* HfAsO4F (C2/m, monoclinic), neutral As-site vacancy, 28 atoms/cell: DFT-r2SCAN net spin magnetic moment per cell 1 μ_B, maximum local spin moment 0.821 μ_B
* MgTiNb2O8 (C2, monoclinic), neutral Nb-site vacancy (4-fold site), 24 atoms/cell: DFT-r2SCAN net spin magnetic moment per cell 5 μ_B
* SnClI (Pnma, orthorhombic), neutral Sn on the Cl site, 24 atoms/cell: r2SCAN+rVV10 (remark: doubtful) net spin magnetic moment per cell 0.331 μ_B, maximum local spin moment 0.067 μ_B
* RbFeSe2 (C2/c, monoclinic), neutral Fe-site vacancy, 32 atoms/cell: r2SCAN+rVV10 net spin magnetic moment per cell 2 μ_B, maximum local spin moment 3.434 μ_B
* Sr2CoTeO6 (P21/c, monoclinic), Ni-for-Co substitution, substituted fraction x = 1/4: DFT-PBEsol net spin magnetic moment per cell 11 μ_B, maximum local spin moment 2.526 μ_B
* RhPO5 (C2/c, monoclinic), neutral O-site vacancy (site 2 of 3), 28 atoms/cell: HISS net spin magnetic moment per cell 0.000 μ_B, maximum local spin moment 0.932 μ_B
* Rb2AgVSe4 (Fddd, orthorhombic), W-for-vanadium substitution, substituted fraction x = 1/4: DFT-PBEsol net spin magnetic moment per cell 1 μ_B, maximum local spin moment 0.306 μ_B
* Mo2V2S3Te5 (P3m1, trigonal), In-for-Mo substitution (site 1 of 2), substituted fraction x = 1/6: DFT-HSE06 net spin magnetic moment per cell 10.36 μ_B, maximum local spin moment 1.701 μ_B
* Cs2LiPO4 (Cmc21), neutral H interstitial, 32-atom cell: DFT-r2SCAN net spin magnetic moment per cell 1 μ_B
* K2Pb2AsSb (P3m1, trigonal), neutral Sb-site vacancy, 24 atoms/cell: DFT-PBEsol (remark: doubtful) net spin magnetic moment per cell 0.324 μ_B, maximum local spin moment 0.027 μ_B
* Ag2Ga2Se3Po (C2, monoclinic), As-for-Se substitution (site 1 of 2), substituted fraction x = 1/12: DFT-r2SCAN (remark: doubtful) net spin magnetic moment per cell 0.334 μ_B, maximum local spin moment 0.083 μ_B
* CuAl3P2Se2 (P-4m2), S substituting for P, 1 in 8: N12 (remark: doubtful) net spin magnetic moment per cell 0.479 μ_B, maximum local spin moment 0.011 μ_B
* Pb2SSe (Pmmm, orthorhombic), neutral Se on the Pb site (next to 6 Se), 24 atoms/cell: r2SCAN+rVV10 (remark: doubtful) net spin magnetic moment per cell 0.217 μ_B, maximum local spin moment 0.079 μ_B
* hexagonal WO3 (P6/mmm, hexagonal), Pt-for-W substitution, 11.1% Pt doping: CAM-B3LYP net spin magnetic moment per cell 2 μ_B
* Rb3KCu2P2 (Pm), Ba substituting for K, 1 in 6: DFT-r2SCAN (remark: doubtful) net spin magnetic moment per cell 0.000 μ_B, maximum local spin moment 0.000 μ_B
* Mg2Zn5FeSe4Te4 (P3m1, trigonal), distant dopant pair: DFT-r2SCAN net spin magnetic moment per cell 8 μ_B, maximum local spin moment 3.466 μ_B